Computed values

crystal & space group & system & theory & remark & result \\
\hline
InKSe(001) & Cmcm & 13.0 Å slab & HSE06 hybrid DFT & - & calculated direct band gap 0.989 eV \\
Cu$_{2}$PdPt & - & (110)-cut slab, approximately 8 Å thick, with Au on the outermost Cu sites & HSE06 hybrid DFT & doubtful & near-Fermi-level density of states (DOS, window half-width ≈ 0.2 eV) 0.450 states/eV per atom \\